DFT results

* ScSe3 (#63): r2SCAN+rVV10 Sc 3d partial density of states at the Fermi level per eV per Sc atom 0.030, Se 4p partial density of states at the Fermi level per eV per Se atom 0.18
* AsSe2 (C2): r2SCAN+rVV10 shifted to the HSE06 gap calculated excess of the optical onset over the energy gap 0.13 eV, energy at which direct absorption first reaches 10 per micrometre 2.37 eV, α_direct at λ = 589 nm 6.3 per μm, limiting efficiency of a 0.5-micrometre-thick solar cell based on the direct absorption spectrum 22.8 %
* NiCl2·2H2O (C2/m): r2SCAN+U+rVV10 splitting between the top valence band and the next same-spin band 0.41 eV
* AcNiF6 (#12): r2SCAN+U hole mass 20° off the ab-plane normal 1.1 m0, effective mass of holes in the b direction 1.6 m0
* Cu5Au (#123): r2SCAN heat of formation 0.0 eV per atom
* LaYRh4Sn2 (#187): r2SCAN total DOS at the Fermi energy calculated with SOC 0.52 per eV per atom
* RaPa2S6 (#162): r2SCAN+rVV10 radium electric field gradient (V_zz) 3.03 ×10²¹ V/m², radium electric field gradient (EFG) asymmetry parameter 0.00, protactinium electric field gradient (V_zz) 1.14 ×10²¹ V/m², protactinium electric field gradient (EFG) asymmetry parameter 0.00, sulfur electric field gradient (V_zz) 1.10 ×10²¹ V/m², sulfur electric field gradient (EFG) asymmetry parameter 0.21
* KH2TeCl8 (P-1): r2SCAN+rVV10 volume per atom 27 Å³/atom
* Na2PbBr4 (#65): r2SCAN+rVV10 Bader volume averaged over Na sites 9.8 Å³, Bader volume averaged over Pb sites 24.6 Å³, Bader volume averaged over Br sites 41.5 Å³
* TiIrSi (#62): r2SCAN (remark: metallic, and in good metals electrons carry most of the heat) Wiedemann–Franz estimate of κ_e at T = 300 K 4.7 W/(m K), K/μ 2.02, longitudinal wave velocity 6.04 km s⁻¹, transverse sound velocity 3.30 km s⁻¹, mean acoustic wave velocity 3.68 km s⁻¹, θ_Debye 450 K, minimum phonon thermal conductivity 1.2 W/(m K)
* KCaAsCl6 (#149): r2SCAN+rVV10 shifted to the HSE06 gap refractive index at 589 nm (E ⊥ c) 1.93, c-axis refractive index at 589 nm 1.91
* ordered Hf0.5Zr1.5Zn (#123): r2SCAN width of the hyperbolic region 0.00 eV, mean interband ε″ (800–2500 nm) 39
* RbFeSeS (#71): r2SCAN+rVV10 shifted to the HSE06 gap refractive index in the long-wavelength limit 2.29, electronic dielectric constant 5.23, optical constant n at 589 nm 2.57, birefringence in the long-wavelength limit 0.246, Δn at 589 nm 0.319, energy at which direct absorption first reaches 1 per micrometre 2.49 eV
* Ca2NiO4 (#139): r2SCAN+U nickel site moment 0.70 μB
* Cu2ZnSnSeS3 (#1): r2SCAN pressure coefficient of the band gap dE_g/dP 37.9 meV/GPa, calculated dE_g/d ln V -2.78 eV, calculated rate of change of the minimum vertical gap with the natural logarithm of volume -2.78 eV, inverse volume compressibility 73.5 GPa
* ZnBe3O4 (#121): r2SCAN Bader volume averaged over Zn sites 9.2 Å³, Bader volume averaged over Be sites 1.4 Å³, Bader volume averaged over O sites 12.5 Å³
* K2Mn3(AsO4)3 (#15): HSE06 calculated spin-resolved band gap (one channel) 4.08 eV
* SrSnSe2 (#11): r2SCAN+rVV10 Bader volume averaged over Sr sites 19.3 Å³, Bader volume averaged over Sn sites 25.4 Å³, Bader volume averaged over Se sites 36.1 Å³
* K3UI2Br6 (#12): r2SCAN+U per-atom electron population of the occupied K(3p) states 6.0, VBM-referenced center of mass of the occupied K 3p partial DOS -12.82 eV, per-atom electron population of the occupied U(6d) states 2.5, per-atom electron population of the occupied U(5f) states 2.7, VBM-referenced center of mass of the occupied U 5f partial DOS -1.84 eV, per-atom electron population of the occupied I(5p) states 5.7
* PdAuIn4 (#123): r2SCAN mean Bader charge on palladium atoms -0.93 e, mean Bader charge on gold atoms -1.12 e, mean Bader charge on indium atoms 0.51 e
* AlAm3O5 (#140): r2SCAN spontaneous magnetization 1.87 T, Fermi-level spin polarization 100 %
* FeCo5Ga6 (#71): r2SCAN bare plasma frequency ω_pl 3.21 eV, root mean square (RMS) electron velocity on the Fermi surface 3.93 ×10⁵ m/s, ρλ 20.2 ×10⁻¹⁶ Ω m², smallest intraband plasma frequency 2.68 eV, ω_p,max 3.62 eV, resistivity scaling figure of merit ρλ for the best axis 15.8 ×10⁻¹⁶ Ω m²
* Tm3Cu4Si4 (#71): r2SCAN modulus of rigidity 88.1 GPa, Young's modulus of elasticity 213 GPa, Poisson's ratio σ 0.21, ρ_calc 8.19 g/cm³, inverse volume compressibility 121 GPa, universal elastic anisotropy (A_U) 0.07
* Ba4MgZn (P4/mmm): r2SCAN interband part of Im ε(ω) at a photon energy of 3 eV 5.9, interband part of Im ε(ω) at a photon energy of 5 eV 2.3